| Crystal | Space group | Method | Calculated VBM–CBM gap [eV] |
|---|---|---|---|
| monoclinic Au5 V1 | P2/m | DFT (PBEsol) | 0.0 |